compound & symmetry & system & theory & remark & result \\
\hline
TaN (tantalum nitride) & P-62m & O interstitial migration, via kick-out of N by O, along the fastest direction [001], p(O2) = 1 bar, assuming a dilute solution and no compound formation & r²SCAN+rVV10 + harmonic transition-state theory on rescaled r²SCAN geometries and vibrations & not checked against measurements; a lower path may have been missed; beyond the dilute limit, so only a formal value & log10 permeability in atoms/(m·s) at 100 °C -16.6; log10 permeability in atoms/(m·s) at 400 °C -1.0; log10 permeability in atoms/(m·s) at 800 °C 6.3 \\
an O vacancy holding two H in amorphous In-Ga-Zn oxide (In:Ga:Zn = 2:1:1) & - & mean over sites & HSE06 hybrid DFT & a learned potential made the glass; not checked against measurements; a larger cell would probably lower r2SCAN's barrier at some sites & lowest activation energy E_a for forming H2 from two metal–hydrogen bonds in one step (charge 0) 1.41 eV \\
the gas-phase dissociative ionization e⁻ + MnCl(CO)5 → Mn(CO)5⁺ + Cl + 2 e⁻ & - & - & r²SCAN-D4//ωB97X-D3(BJ) & not checked against measurements & thermodynamic threshold (T = 0 K) 10.96 eV \\
diamond cubic Si & Fd-3m & Nb on Si's site, charge +1, Nb relaxed off the site, no free-carrier scattering, 1e20 defects/cm³ & r²SCAN + T-matrix and Boltzmann transport & this method missed its lab check on dopants that give free carriers & mean inverse phonon lifetime at 1 THz from the defect mass difference alone 0.16 ns⁻¹; mean inverse phonon lifetime at 1.5 THz from the defect mass difference alone 1.0 ns⁻¹; mean inverse phonon lifetime at 2 THz from the defect mass difference alone 4.7 ns⁻¹; mean inverse phonon lifetime at 3 THz from the defect mass difference alone 130 ns⁻¹; mean inverse phonon lifetime at 4 THz from the defect mass difference alone 94 ns⁻¹; mean inverse phonon lifetime at 6 THz from the defect mass difference alone 51 ns⁻¹ \\
ZnInGaO4 (indium gallium zinc oxide) & R3m & P(Zn) defect, ordered cell, defect charge +3, defect density 1e20 cm⁻³, scattering by free carriers not included & r²SCAN + T-matrix and Boltzmann transport & this method missed its lab check on dopants that give free carriers; the defect's scattering is probably a little low; the real, disordered material conducts heat much less well & average phonon-defect scattering rate at 0.5 THz 0.15 ns⁻¹; average phonon-defect scattering rate at 1 THz 2.7 ns⁻¹; average phonon-defect scattering rate at 1.5 THz 19 ns⁻¹; average phonon-defect scattering rate at 2 THz 100 ns⁻¹; average phonon-defect scattering rate at 3 THz 110 ns⁻¹; average phonon-defect scattering rate at 4 THz 130 ns⁻¹ \\
normal C-C bond near the interface between SiO2 and the polar faces of 4H-SiC (model 4) & - & 1.1 Å deep in 4H-SiC, interface 1, Si-face (0001) 4H-SiC/SiO2 & HSE06 hybrid DFT & one site in one model; a metastable level; the defect moves or rebonds away from this site; this method missed its lab check & thermodynamic charge-state transition energy (+2/+1) measured from the valence band top of 4H-SiC 1.08 eV \\
the Sc vacancy on Sc-terminated C15 Al2Sc(100) & - & ideal cut, lowest-energy termination & RPBE & not checked against measurements; may include the magnetism of the slab's underside; uses lower magnetic states in which it wasn't relaxed; this ideal face wouldn't be stable in equilibrium & E_f,eff (300 °C, stoichiometric bulk reference) -0.23 eV \\
restructured a-SiO2 with F after substituting 2 F for each of 4.1 O atoms per nm² & - & reaction O(surface) + F2(g) → 2 F(surface) + 1/2 O2(g), surface unit cell of 1.45 nm² & rev-vdW-DF2//r²SCAN+rVV10 & not checked against measurements; a rebuilt layer, which a real surface needn't reach; one patch of a glass that a learned potential made & ΔE_r averaged over coverage from 0 to this value -3.89 eV \\
Mo(N(CH3)2)4* → Mo(CH3NCH2)(N(CH3)2)3* + H* on B-precovered Mo(110) (24.0 B/nm²) & - & 1.75 nm² surface supercell & rev-vdW-DF2 & the search may have missed a lower arrangement of the layer & r(C···H) of the scissile bond in the transition structure 1.38 angstrom; magnitude of the imaginary vibrational wavenumber at the saddle point, slab kept rigid 966 cm^-1; total net Bader charge of the adsorbed species in the TS geometry -0.18 e; change in forward activation energy on including zero-point energy -0.17 eV \\
a-Si3N4 slab terminated by NH2 (4.3 nm⁻²) and NH (4.3 nm⁻²) & - & trimethylaluminium adsorbed, 1.16 nm² supercell, gas pressure 10 Pa & transition-state theory on r²SCAN+rVV10 & not checked against measurements; one patch of a glass that a learned potential made; the slab has a lower form & base-10 logarithm of the equilibrium fractional coverage of the intact adsorbate at 250 °C, without reactions -0.2 \\
Nb on W's site in free-standing monolayer WSe2 (2H) under 2% biaxial compression & - & - & HSE06 hybrid DFT & depends on the cell's size; a lower bound, as the guest's own compounds aren't counted; not checked against measurements & E_form of the neutral defect, W-rich, Nb reference: bcc bulk -0.73 eV; E_form of the neutral defect, Se-rich, Nb reference: bcc bulk -2.63 eV \\
gas-phase dissociative electron attachment e⁻ + SnHEt3 → SnHEt2 + C2H5⁻ & - & - & r²SCAN-D4//ωB97X-D3(BJ) & not checked against measurements & thermodynamic threshold (T = 0 K) 2.87 eV \\
an extra Ga atom in hydrogenated amorphous silicon, with 10% H & - & charge +1, mean over cells & r2SCAN meta-GGA & not checked against measurements; a learned potential made the glass; a saddle is unconfirmed; may be too low, as a lower state was found & energy barrier to migrate 10 Å from the most stable site 2.36 eV \\
interstitial O in amorphous Ga2O3 & - & at a site where it rests at charge 0 as a peroxide ion, with O bonded to Ga at 1.95 Å, Ga at 1.97 Å, and O bonded to Ga at 1.91 Å, Ga at 2.03 Å, Fermi level at the conduction band minimum, against ½O2 & HSE06 hybrid DFT & a learned potential made the glass; not checked against measurements, and a related check on crystals missed; one site in one model & E_form, charge state 0 1.02 eV; E_form, charge state -2 -2.18 eV \\
ZrO2:Sr (Pca2₁, Sr on 6.25% of cation sites, 3.12% of O sites vacant for charge balance), dopants filling adjacent (010) cation planes in turn & - & no applied stress, Zr30Sr2O62 supercell, polarization reversed uniformly by way of the tetragonal phase & HSE06 on r²SCAN+rVV10 geometries & not checked against measurements; the tetragonal structure is distorted; the reversed state isn't stable & energy barrier to the tetragonal phase 34.9 meV per formula unit \\
organosilicate glass (SiCOH) with two methyl groups to three Si (modelled as Si27C18O45H54) & - & reaction Si-O + HF → Si-F + H-O of one molecule with one Si-O bond, at one 1.61 Å bond picked as typical, with the attacked Si bonded to 4 O, and the leaving O to 2 Si at an angle of 145° to the bond, with the molecule beside it, before it reacts & r²SCAN+rVV10 & the glass is a bond-switching model & Bader effective charge of the Si being attacked 3.28 e; net atomic charge of the leaving O from Bader analysis -1.64 e; QTAIM charge of the molecule's F atom -0.80 e; Bader effective charge of the H atom that undergoes transfer 0.76 e \\
wurtzite Ga0.75Sc0.25N with Lu on 4.17% of the cation sites & - & stress-free, one quasi-random Ga34Sc12Lu2N48 cell & HSE06 hybrid DFT & not checked against measurements & longitudinal bulk acoustic wave velocity along the c axis, open circuit 7.04 km/s \\
bare HfO2(-111) slab of the monoclinic polymorph & - & reaction SiMe3(NMe2) → SiMe3* + NMe2* (dissociative adsorption), surface cell area 1.31 nm² & r²SCAN+rVV10 & - & d_Si-O (new bond, final state) 1.67 angstrom; d_N-Hf (new bond, final state) 2.16 angstrom \\
elementary step AlH3I* + TiI3* → TiHI3* + AlH2I* on Al-terminated Al3Ti(110) & - & - & RPBE//rev-vdW-DF2 & - & barrier height from the separately adsorbed reactants 0.29 eV \\
wurtzite AlN(0001) film sandwiched between N-terminated NbN(111) electrodes under short-circuit conditions & - & t_FE = 8 cation layers, NbN (rock salt) strained to the FE, abrupt interfaces, single domain & r²SCAN+rVV10 & not checked against measurements; an electrode reconstructed & internal electric field along the film normal (positive along the polarization) -5.8 MV/cm \\
gaseous TiH3 & - & name: titanium trihydride & binary-encounter-Bethe (BEB) theory on Hartree-Fock orbitals with an ωB97M-V threshold & not checked against measurements; Hartree-Fock's electronic state may differ from DFT's; may be too high, from the shift of the highest orbital & total ionisation cross section σ_ion for 70 eV electrons 6.97 Å²; total ionisation cross section σ_ion for 100 eV electrons 6.44 Å²; total ionisation cross section σ_ion for 200 eV electrons 4.83 Å²; total ionisation cross section σ_ion for 500 eV electrons 2.75 Å²; total ionisation cross section σ_ion for 1000 eV electrons 1.65 Å² \\
amorphous InGaZnO_x (In/Ga/Zn molar ratio 1/1/4) & - & Ga atom (bonded to 5 O; 2.74 Å from the defect) at interstitial H (charge -1; as a hydroxyl; nearest metals Zn at 2.3 Å, In at 2.6 Å, Ga at 2.7 Å, In at 2.8 Å and Ga at 2.8 Å) & HSE06 on r²SCAN geometries & such values missed their lab check; a learned potential made the glass; it may ionize in a larger cell; metals trap two of the electrons, and in HSE06 such forms are almost never as stable as charge +1 & ⁷¹Ga QCC (C_Q) 22.2 MHz \\
dissociation of adsorbed Ru(CH3CH) into Ru* and CH3CH* on Ru(10-15) & - & - & rev-vdW-DF2 & - & r(Ru···C) of the scissile bond in the transition structure 3.08 angstrom; magnitude of the imaginary vibrational wavenumber at the saddle point, slab kept rigid 93 cm^-1; total net Bader charge of the adsorbed species in the TS geometry -0.39 e; change in forward activation energy on including zero-point energy -0.02 eV \\
Ru at the Σ11 (113)[1-10] symmetric tilt grain boundary of fcc Cu & - & one segregated atom for every 0.85 nm² of boundary & r2SCAN meta-GGA & not checked against measurements & surface segregation energy from a substitutional site in bulk Cu, solute left at its as-cleaved site (negative if bound) 0.70 eV \\